Calculated properties

Q: What does B2GP-PLYP-D3(BJ)//ωB97X-D3(BJ) give for the gas-phase dissociative ionization e⁻ + Se(NEtMe)(OH) → Se(OH)⁺ + NEtMe + 2 e⁻ (remark: not checked against measurements)?
A: The 0 K thermochemical limit for the reaction is 11.31 eV.